hydrogenated amorphous silicon (a-Si:H) containing 10% hydrogen (H12Si108 supercell), reaction Si-H + CH3OH → Si-OCH3 + H2 of one molecule with one Si-H bond, at one 1.49 Å bond picked for a low product, with the attacked Si bonded to 1 H and 3 Si, and the leaving H to 1 Si, in the product | r²SCAN+rVV10 (remark: a learned potential made the glass) | separation between the Si under attack and the incoming molecule's O: 1.64 Å
(OH + H)/Si(100)-(2×1) (one pair per dimer, all OH on one side of the row), N atom (in C4H12NSi; bonded to 2 C and Si; accepting an H bond from O) of the adsorbed product of the step O-H* + SiH2(NEt2)2 → O-SiH2(NEt2)* + HNEt2, θ = 0.85 nm⁻² | r²SCAN on r²SCAN+rVV10 geometries (remark: the surface is metastable, as it has a lower form; the product may have lower forms) | Bader charge on N in the ground state: -1.52 e | final-state Bader charge of N, including the core-hole charge: -1.33 e | ΔN_Bader of the adsorbate (core-hole state minus ground state, overestimates charge transfer): 0.15
baddeleyite-type HfO2, zirconium-lanthanum pair (Zr_Hf–La_Hf), charge +2, spin 3/2, about C1 symmetry, nucleus: Zr with 7 O at 2.05 to 2.19 Å, part of the defect, 7.86 Å from the atom with the most spin | DD-PBE0 on HSE06 geometries (remark: the isotropic part is numerically unsure by about 3 MHz; the isotropic part lacks core polarization) | ⁹¹Zr Fermi contact term A_iso: 4.27 MHz
an O dangling bond (backed by one Ge) with added H near the interface of GeO2 on Ge(001), 5.0 Å into the amorphous GeO2 from interface 2 | HISS (remark: one site in one model; shallow levels aren't counted; a lower structure may be missing) | Fermi-level-independent charge state within the band gap of Ge: 0.00 e
(101) surface of α-cristobalite SiO2 with 4.9 Q³ silanols/nm², band of the O-H stretch of hydrogen-bonded OH bonded to Si (one mode per cell) at the reacting site before the step O-Hf(OMe)3* → O-HfH(OMe)2* + H2C=O (earlier: Hf(OMe)4 monomer binds at O-H and loses OMe as MeOH), 1.6 nm² per periodic cell | r²SCAN+rVV10 (remark: such values missed their lab check in r2SCAN+rVV10; rough for a hydrogen-bonded group) | anharmonic wavenumber estimated from a Morse potential: 3121 1/cm
O vacancy near the interface of orthorhombic HfO2(100) on amorphous SiO2, 4.5 Å into the orthorhombic HfO2 from interface 1, at a site bonded to 3 Hf, Fermi level at the VBM of orthorhombic HfO2, against O2 molecules | HSE06 hybrid DFT (remark: one site in one model; not checked against measurements) | formation energy for a defect charge of +1: 2.36 eV | formation energy for a defect charge of 0: 6.58 eV | formation energy for a defect charge of -1: 12.08 eV | formation energy for a defect charge of -2: 17.26 eV
thulium-doped Hf0.5Zr0.5O2, monoclinic P21/c polymorph, 12.5% cation-site substitution, 3.12% of O sites vacant as compensation, relaxed lattice parameters and positions (zero stress), one Hf14Zr14Tm4O62 SQS, no configurational averaging | HSE06 hybrid DFT (remark: not checked against measurements) | ε_∞ (mean): 4.26
zinc-blende ZnSe (F-43m), Sc on Zn's site, in its lowest form at each charge | DD-r²SCAN (remark: not checked against measurements) | diagonal component of the isotropic elastic dipole tensor, P_11 = P_22 = P_33 (charge state +1, E_F at VBM, positive for lattice expansion): 6.1 eV